According to optB88-vdW, a (110)-oriented MoNbV2 surface (P4/mmm, tetragonal) (film thickness 6.5 Å) has a mean density of states in a window of roughly ±0.2 eV centred on EF of 1.429 states/eV per atom. At the hybrid DFT (HSE06) level, a (100)-oriented AlGeSc surface (Cmcm, orthorhombic) (film thickness 5.9 Å) (remark: doubtful) shows a mean density of states in a window of roughly ±0.2 eV centred on EF of 0.340 states/eV per atom. At the DFT (PBEsol) level, the (10-10) surface of MgYRh (P-62m) (18.8 Å film) shows a mean density of states in a window of roughly ±0.2 eV centred on EF of 0.513 states/eV per atom. According to SOGGA, a (100)-oriented AlMo surface (P4/nmm, tetragonal) (film thickness 6.4 Å) has a mean density of states in a window of roughly ±0.2 eV centred on EF of 0.900 states/eV per atom. According to DFT (r2SCAN), a (11-20)-oriented Al3Pt4Sc surface (R-3m, rhombohedral) (film thickness 6.4 Å) has a mean density of states in a window of roughly ±0.2 eV centred on EF of 0.429 states/eV per atom. At the hybrid DFT (HSE06) level, the (11-20) surface of LaSc2NO2 (P-3m1) (4.8 Å film) shows a mean density of states in a window of roughly ±0.2 eV centred on EF of 0.275 states/eV per atom. According to hybrid DFT (HSE06), BaSrGe3 (Cmcm) has a mean density of states in a window of roughly ±0.2 eV centred on EF of 0.453 states/eV per atom. According to optB86b-vdW, the (001) surface of MgRuO4 (P2/c) (7.6 Å film) has a mean density of states in a window of roughly ±0.2 eV centred on EF of 0.612 states/eV per atom. At the DFT (PBEsol) level, the (100) surface of MgNiO3 (Pnma) (10.2 Å film) shows a mean density of states in a window of roughly ±0.2 eV centred on EF of 0.443 states/eV per atom. At the DFT (r2SCAN) level, a (10-11)-oriented Co3Ge2 surface (R-3m, rhombohedral) (film thickness 8.3 Å) shows a mean density of states in a window of roughly ±0.2 eV centred on EF of 0.643 states/eV per atom, a spin polarization near the Fermi level of -23.85 % and a maximum local spin moment of 1.876 Bohr magnetons. According to HSEsol, a (100)-oriented AuPt surface (Cmmm, orthorhombic) (film thickness 9.7 Å) (remark: doubtful) has a mean density of states in a window of roughly ±0.2 eV centred on EF of 0.421 states/eV per atom. According to hybrid DFT (HSE06), the (11-20) surface of RhTeS2 (R-3m) (3.5 Å film) (remark: doubtful) has a mean density of states in a window of roughly ±0.2 eV centred on EF of 0.342 states/eV per atom. At the hybrid DFT (HSE06) level, a (0001)-oriented film of TiGe2 (titanium digermanide) (thickness t ≈ 11 Å) shows a mean density of states in a window of roughly ±0.2 eV centred on EF of 0.417 states/eV per atom. At the DFT (r2SCAN) level, TiAl5 (C2/m) shows a mean density of states in a window of roughly ±0.2 eV centred on EF of 0.632 states/eV per atom. At the DFT (r2SCAN) level, the (001) surface of TaPt2 (Cmcm) (9.5 Å film) shows a mean density of states in a window of roughly ±0.2 eV centred on EF of 0.524 states/eV per atom. At the DFT (LDA) level, a (100)-oriented CaCo2PSi surface (I4mm, tetragonal) (film thickness 3.8 Å) shows a mean density of states in a window of roughly ±0.2 eV centred on EF of 0.749 states/eV per atom. At the hybrid DFT (HSE06) level, the (001) surface of Au12Ge (Im-3) (7.7 Å film) shows a mean density of states in a window of roughly ±0.2 eV centred on EF of 0.304 states/eV per atom. According to EV93, a (010)-oriented Al6NiRu3 surface (Amm2, orthorhombic) (film thickness 8.6 Å) has a mean density of states in a window of roughly ±0.2 eV centred on EF of 0.494 states/eV per atom. According to DFT (PBEsol), B4Ti3 (Immm, orthorhombic) has a mean density of states in a window of roughly ±0.2 eV centred on EF of 0.351 states/eV per atom. At the DFT (LDA) level, Sr2Ag2In (C2/c) shows a mean density of states in a window of roughly ±0.2 eV centred on EF of 0.633 states/eV per atom. According to TM, AlMn5 (Cmmm, orthorhombic) has a mean density of states in a window of roughly ±0.2 eV centred on EF of 0.938 states/eV per atom, a spin polarization near the Fermi level of 39.97 % and a maximum local spin moment of 2.645 Bohr magnetons. According to DFT (LDA), GaNiTa (I4mm, tetragonal) has a mean density of states in a window of roughly ±0.2 eV centred on EF of 0.528 states/eV per atom and an avg. Fermi velocity vF of 4.659 10⁵ m/s. At the hybrid DFT (HSE06) level, the (10-10) surface of TiRhAs (P-62m) (11.1 Å film) shows a mean density of states in a window of roughly ±0.2 eV centred on EF of 0.392 states/eV per atom. At the DFT (PBEsol) level, a (100)-oriented GaInSrZn2 surface (Imm2, orthorhombic) (film thickness 8.7 Å) shows a mean density of states in a window of roughly ±0.2 eV centred on EF of 0.453 states/eV per atom.